## gas-phase dissociative attachment (e + AlCl3(NH3) → NH3 + AlCl3⁻)
B2GP-PLYP-D3(BJ)//ωB97X-D3(BJ) results
remark: not checked against measurements
thermochemical threshold Eth(0 K): 0.26 eV

## regular near-interface Si–Si bond in SiO2/Si0.75Ge0.25(001) (Si0.75Ge0.25 pseudomorphic to Si), 1.6 Å into the Si0.75Ge0.25 from interface 1, total charge 0, reaction: Si-Si + HF → Si-F + H-Si
HISS + transition-state theory with a kT/h prefactor results
remark: one path at one site in one model; not checked against measurements
log10 of the forward rate constant (s⁻¹) from the ZPE-corrected barrier at 125 °C: -14.0
log10 of the forward rate constant (s⁻¹) from the ZPE-corrected barrier at 400 °C: -2.8

## gas-phase reaction ZnCl2(thf) → ZnCl2 + THF, thf: tetrahydrofuran
ωB97M(2)//PBE0-D3(BJ) results
remark: not checked against measurements
bond dissociation enthalpy, ΔH_298: 77.7 kJ/mol

## bare Ru(0001) surface relative to amorphous HfO2 with 6.7 OH nm⁻², initial uptake of dichlorobis(cyclopentadienyl)hafnium with no inhibitor, P_prec = 10 Pa
transition-state theory on optB88-vdW//r2SCAN+rVV10 (no better than guessing on published processes) results
remark: r2SCAN+rVV10 missed its lab check on sticking probabilities; first steps on ideal surfaces, not a film's selectivity; one patch of a glass that a learned potential made; this approach missed its lab check on selectivity; uptake on Ru(0001) may be too high
log10 of the ratio of the uptake rate on Ru(0001) to that on HfO2 at 150 °C: 0.0
log10 of the ratio of the uptake rate on Ru(0001) to that on HfO2 at 250 °C: 0.0
log10 of the ratio of the uptake rate on Ru(0001) to that on HfO2 at 350 °C: 0.1

## [Ni(OH)(H2O)5]⁺(aq), six-coordinate octahedral, total spin 1
ωB97M-V/SMD//B3LYP-D4 with no outer waters results
Ni partial atomic charge (IAO): 1.39 e
net charge of the coordinated OH group in the intrinsic atomic orbital basis: -0.80 e
mean net charge per inner-sphere water molecule in the intrinsic atomic orbital basis: 0.08 e
q_IAO(most positive H): 0.432 e
integrated spin density on Ni: 1.77

## [MoF(OH)(H2O)4]⁺(aq), quartet state, octahedral geometry
ωB97M-V/SMD//B3LYP-D4 with no outer waters results
orbital energy of the HOMO: -8.112 eV
orbital energy of the possibly diffuse LUMO: 0.403 eV
implicit-solvent free energy of solvation: -458.8 kJ/mol
dipole moment about the center of mass: 18.08 D

## gas-phase ligand-exchange reaction SiH(CH3)3 + Si2H6 → SiH2(CH3)2 + CH3SiH2SiH3
ωB97X-D3(BJ) results
ΔS‡(298 K, 1 bar) relative to separated reactants on the singlet surface: -168.1 J/(mol K)
ZPE correction to the singlet barrier height measured from the isolated reactants: 8.0 kJ/mol

## aqueous [Cu(SO4)(OH)]²⁻, linear, singlet, ligand bound by 1 sulfuryl O; ligand, in any protonation state: sulfate
ωB97M-V/SMD//B3LYP-D4 with no outer waters results
orbital energy of the HOMO: -8.523 eV
orbital energy of the possibly diffuse LUMO: 0.877 eV
implicit-solvent free energy of solvation: -861.2 kJ/mol
dipole moment about the center of mass: 6.10 D

## carbon-doped InP (F-43m) with a dopant concentration of 7.3×10²⁰ atoms/cm³ (3.7% of the indium replaced), periodic array of neutral dopants, at the undoped r2SCAN+rVV10 lattice, site symmetry 3m, no spin-orbit coupling
TASK on r2SCAN geometries results
remark: not checked against measurements; another form is close in energy, and other methods may prefer it
computed mean energy of the second-lowest majority-spin impurity band in the gap (above the valence band edge): 1.65 eV
computed bottom of the second-lowest majority-spin impurity band in the gap (above the valence band edge): 1.09 eV
computed top of the second-lowest majority-spin impurity band in the gap (above the valence band edge): 1.92 eV
filling of the second-lowest majority-spin impurity band in the gap: 0.0 %
share on C of the second-lowest majority-spin impurity band in the gap: 10 %
percentage of the second-lowest-energy majority-spin dopant-induced gap band residing on atoms next to carbon: 25 %

## metallic rhodium, interstitial carbon (C_i), minimum-energy geometry along the jump path
DFT-PBEsol results
remark: this method missed its lab check
elastic dipole P, with Pij = P δij (positive for expansion of the host): 14.5 eV

## the reaction cyclo[C(CHCH3)CHCHCHCH]* → cyclo[C(CHCH2)CHCHCHCH]* + H* on Ru(10-11)
r2SCAN+rVV10//rev-vdW-DF2 results
remark: the same calculation in rev-vdW-DF2 missed its lab check
Ea from the adsorbed reactant: 0.31 eV
ETS − E(gas-phase reactant): -4.17 eV

## a-In2O3, In atom (bonded to 5 O; 2.71 Å from the defect) at an O vacancy (charge 0; the missing O was bonded to 4 In; nearest metals In at 1.6 Å, In at 2.1 Å, In at 2.1 Å and In at 2.7 Å)
HSE06 on r2SCAN geometries results
remark: such values missed their lab check, which had only other elements; a learned potential made the glass; it may ionize in a larger cell
¹¹⁵In quadrupole coupling C_Q (eQV_zz/h): 357 MHz

## the aqueous equilibrium [Y(HO2)(H2O)6]²⁺ ⇌ [Y(HO2)(OH)(H2O)5]⁺ + H⁺, ligand, in any protonation state: peroxide
ωB97M-V/SMD//B3LYP-D4 with 12 explicit outer waters results
remark: this method missed its lab check; the method's mean absolute error on like measurements is 1.6 log units
acid ionization constant (pK_a) at 25 °C: 5.3
standard reaction Gibbs energy at 25 °C: 30.2 kJ/mol

## outward diffusion of H at the Si-terminated PtSi(011) surface, axes b < a < c, 1.3 H atoms/nm², from its most stable site up to 2.37 Å deep to that on the surface, no tunneling
rev-vdW-DF2 + harmonic transition-state theory results
remark: not checked against measurements; a host atom moved far off its site
log₁₀(k/s⁻¹) at 200 °C: 9.0
log₁₀(k/s⁻¹) at 300 °C: 9.8
log₁₀(k/s⁻¹) at 400 °C: 10.3

## rutile-type TiO2, (111) film strained 25% of the way to the lattice of SnO2, space group C2, the ideal rutile cell's axes a ≤ b, single domain at 0 K and fixed strain
r2SCAN+rVV10 with PBEsol's Born charges and ε∞ results
remark: this method missed its lab check; its symmetry isn't settled; undoped rutile TiO2 comes out much too soft
large-signal out-of-plane permittivity over ±1 MV/cm: 288
electric-field-induced polarisation normal to the film plane at 1 MV/cm: 25.42 μC/cm2
stored energy density at an out-of-plane field of 1 MV/cm: 11.32 J/cm³

## 2H-molybdenum(IV) sulfide (space group P6_3/mmc, hexagonal), tantalum–oxygen complex (TaMo–OS), 2H polytype, at the measured lattice, charge -1, Cs symmetry, atom: the defect's O, with 1 Ta and 2 Mo as neighbours
DFT-r2SCAN results
Einstein frequency along the stiffest axis (all other atoms fixed): 524 cm^-1
Einstein-oscillator wavenumber ν̃_E for one atom vibrating along its second-stiffest axis in an otherwise rigid lattice: 477 cm^-1
lowest principal Einstein frequency of the atom with the rest of the lattice held fixed: 465 cm^-1

## HfO2 (space group Pca21), vanadium (V, which isn't a vacancy) on Hf's site
DFT-r2SCAN results
N_unpaired (q = +1): 0.0
N_unpaired (q = 0): 1
N_unpaired (q = -1): 2
N_unpaired (q = -2): 3
local magnetic moment on the V atom in charge state 0, within its PAW sphere: 1.01 μB
local magnetic moment on the V atom in charge state -1, within its PAW sphere: 1.85 μB

## α-quartz SiO2(10-10) with 7.6 vicinal silanols per nm², band of the Si-O stretch of OH bonded to Si (mixed with the motion of the slab's own bonds; the higher in wavenumber of 2 such; 5 modes per cell), in-plane cell area of 1.3 nm²
DFT-PBEsol results
remark: not checked against measurements
out-of-plane IR intensity per cell: 430 km/mol

## the gas-phase dissociative ionization e⁻ + GaH2(NEt2) → GaH2⁺ + NEt2 + 2 e⁻
PBE0-D3(BJ)//ωB97X-D3(BJ) results
remark: not checked against measurements
thermochemical threshold Eth(0 K): 10.28 eV

## Pd2Si (space group P-62m), O migration by the interstitial mechanism, in the slowest direction, within the (001) plane
RPBE + harmonic transition-state theory on rescaled r2SCAN geometries and vibrations results
remark: not checked against measurements; one saddle of the network is mostly a move of host atoms, with an assumed prefactor; reaching this path from the most stable site may cost more
common logarithm of the diffusion constant in m² s⁻¹ at 100 °C: -28.6
common logarithm of the diffusion constant in m² s⁻¹ at 400 °C: -19.2
common logarithm of the diffusion constant in m² s⁻¹ at 800 °C: -14.9
diffusion Ea (local Arrhenius slope, 400 °C): 1.56 eV
log10 D0 (D0 in m²/s, T = 400 °C): -7.6

## wurtzite AlN with Mg on 16.7% of the cation sites and V on 8.33% of the cation sites, stress-free, one quasi-random Al36Mg8V4N48 cell
DFT (LDA) results
ε⊥(0) relative to c at fixed strain: 9.68
κ33 (static, fixed strain): 11.61

## unpassivated silicon (100) in the p(2×2) tilted-dimer structure, C atom (in C6H15O3Si; bonded to H, O and C, and to Si of the surface) of reacted Si(OEt)4 (split into C6H15O3Si (on Si) and C2H5O (on Si)), coverage 0.85 × 10¹⁴ cm⁻²
HSE06 ΔSCF on r2SCAN+rVV10 geometries results
remark: not checked against measurements; other products may be lower
core-level C 1s binding-energy shift (relative to C bonded to 2 H, O and C in gaseous Si(OEt)4): -0.77 eV

## gas-phase dissociation MoMeCl3 → MoCl3 + CH3
B2GP-PLYP-D3(BJ)//ωB97X-D3(BJ) results
remark: not checked against measurements
BDE at 0 K: 2.32 eV

## SrTiO3 crystallized in a perovskite lattice, (001) film at 0% biaxial strain, space group Cc, pseudocubic axes a ≤ b
r2SCAN+rVV10 results
remark: not checked against measurements; its symmetry isn't settled
lattice parameter a: 3.897 angstrom
cell parameter along the b axis: 3.897 angstrom
lattice parameter c: 3.899 angstrom
V_cell/Z: 59.22 Å3
average M–X–M angle between connected octahedra: 173.0 deg

## gallium monoarsenide, arsenic interstitial (As_i), charge -1, atom: As with 2 Ga at 2.34 to 2.38 Å and 1 As at 2.37 Å, part of the defect
HSE06 ΔSCF on r2SCAN geometries results
remark: such values missed their lab check; one k-point can split like atoms by about 0.3 eV
As 3d XPS chemical shift relative to the defect-free host: -1.22 eV

## gaseous WCl3Br2⁻, anion of: dibromotrichlorotungsten
ωB97M-V//ωB97X-D3(BJ) results
GS spin multiplicity: 3

## amorphous In-Ga-Zn oxide (In:Ga:Zn = 3:1:2), O atom (bonded to 2 In, 1 Ga and 1 Zn at 1.82 to 2.62 Å), defect-free, quenched sample 6
LAK on r2SCAN geometries results
remark: such values missed their lab check; a learned potential made the glass
¹⁷O QCC (C_Q): 4.11 MHz

## the aqueous cleavage of the Si-O bond of Si(OH)3-OSi(OH)3 (a cluster model of SiO2) by HF2⁻, 2 further explicit waters, etchant at 1 mol/L, associative path
ωB97M-V/SMD//B3LYP-D4 results
remark: this method missed its lab check
gas-phase electronic contribution to ΔG‡ at 25 °C: 63.1 kJ/mol
continuum solvation correction ΔΔG_solv to the free-energy barrier at 25 °C: -25.6 kJ/mol
ZPE part of the Gibbs barrier (25 °C): 2.8 kJ/mol
ΔH_therm contribution to ΔG‡(25 °C): -2.4 kJ/mol
entropic contribution (−TΔS‡) to the Gibbs free energy of activation at 25 °C: 4.7 kJ/mol

## 2H-molybdenum(IV) selenide, interstitial hydrogen (H_i)
r2SCAN+rVV10 with HSE06 band edges results
remark: not checked against measurements
(0/+1) thermodynamic transition level above the valence band edge: 1.06 eV
(0/+1) thermodynamic transition level below the conduction band edge: 0.33 eV

## non-crystalline In-Ga oxide of metal composition In:Ga = 1:2, O atom (bonded to 2 In and 2 Ga; to 2 In and 1 Ga without the defect; 2.93 Å from the defect) at an O vacancy holding one H (charge -1; as H on metal; the missing O was bonded to 2 In and 2 Ga; nearest metals Ga at 1.9 Å, Ga at 2.4 Å, In at 2.5 Å, In at 2.6 Å and In at 2.7 Å)
DFT-r2SCAN results
remark: not checked against measurements; a learned potential made the glass; metals trap two of the electrons, and in HSE06 such forms are almost never as stable as charge +1; without the cell's charged background, about 0.2 eV higher per unit of positive charge; with the core hole its sign may differ
O 1s XPS binding energy shift (initial-state approximation) referenced to the mean of all O sites in the defect-free film: 0.32 eV
change in the atom's initial-state O 1s binding energy on introducing the defect: 0.31 eV

## the first intermediate in the aqueous cleavage of the Si-N bond of Si(NH2)3-NHSiH3 (a cluster model of silicon nitride) by H3PO4, 3 further explicit waters, etchant at 1 mol/L, associative path; at this point: adduct
B3LYP-D4/C-PCM results
length of the Si–N bond to the leaving group: 1.743 angstrom
d(Si–O) of the new bond: 1.801 angstrom
∠(new bond, bond to LG): 89 deg

## amorphous In-Ga-Zn oxide (In:Ga:Zn = 4:2:3), Zn atom (bonded to 4 O at 1.97 to 2.07 Å), defect-free, quenched sample 5
HSE06 on r2SCAN geometries results
remark: such values missed their lab check; a learned potential made the glass
C_Q(⁶⁷Zn): -10.6 MHz